Calculations on the etch step *Ga + *OH + HI(g) → *Ga-I + H2O(g) (HI turning OH into H2O, with its I going to Ga) on amorphous InGaZnO4 slab with an areal density of 6.9 OH per nm² (lateral cell area of 1.16 nm²) with r2SCAN+rVV10 (remark: one patch of a glass that a learned potential made; the surface is metastable, as it has a lower form) yield a product-state length of the new Ga-I bond of 2.50 angstrom.